crystal & space group & method & remark & result \\
\hline
ZnIn2GeN4 & I-42m & hybrid DFT (HSE06) & without LO-TO splitting & top zone-centre optical mode 717 cm^-1 \\
Fe3Cu4Ga & P4/mmm & optB88-vdW & doubtful: it includes the strain energy of another functional's geometry & enthalpy of formation 0.09 eV atom⁻¹ \\